* Ni(Me-amd)2 adsorbed on Al/Ni-terminated NiAl(110), Me-amd: N,N'-dimethylacetamidinate: optB88-vdW//rev-vdW-DF2 (remark: the same calculation in rev-vdW-DF2 missed its lab check on binding energies) harmonic free energy of adsorption at 10 Pa (200 °C) -1.76 eV, harmonic free energy of adsorption at 10 Pa (300 °C) -1.41 eV, harmonic free energy of adsorption at 10 Pa (400 °C) -1.06 eV
* InGaZnO4 in a low-density amorphous state at 5.53 g/cm³, O atom (bonded to 1 In, 1 Ga and 1 Zn; 3.17 Å from the defect) at an O vacancy (charge 0; the missing O was bonded to 1 In, 1 Ga and 1 Zn; nearest metals Zn at 1.4 Å, Ga at 1.7 Å, In at 1.9 Å, Zn at 2.8 Å and Zn at 3.4 Å): LAK on r²SCAN geometries (remark: such values missed their lab check; a learned potential made the glass) quadrupole coupling C_Q of ¹⁷O 5.71 MHz